Simulation summary

[DD-PBE0 on HSE06 geometries] β-Ga2O3, N_i, charge +1, spin 1, about Cs symmetry, nucleus: Ga with 4 O at 1.79 to 2.01 Å, 2.69 Å from the atom with the most spin: ⁶⁹Ga quadrupolar coupling constant C_Q = 74.5 MHz, spin-up minus spin-down electron count in the atom's Voronoi cell = 0.016 electrons
[r2SCAN on HSE06 geometries] wurtzite GaN [P6_3mc, hexagonal], F_N-Va_Ga associate, charge +2, spin 3/2, about Cs symmetry, nucleus: Ga with 4 N at 1.93 to 1.94 Å, 1.93 Å from the atom with the most spin, mean of 2 alike, the higher in isotropic coupling's size of 2 such (remark: a state with opposed spins is lower; the ground state is unsure): ⁶⁹Ga quadrupolar coupling constant C_Q = 7.90 MHz, spin-up minus spin-down electron count in the atom's Voronoi cell = -0.006 electrons
[r2SCAN on HSE06 geometries] Ga1 In1 O4 Zn1 [P2/m, monoclinic], Li_Zn-H_i associate, Ga and Zn ordered in rows, charge +1, spin 1/2, about C1 symmetry, nucleus: Ga with 5 O at 1.85 to 2.11 Å, 1.97 Å from the atom with the most spin: ⁶⁹Ga quadrupolar coupling constant C_Q = 18.8 MHz, spin-up minus spin-down electron count in the atom's Voronoi cell = -0.009 electrons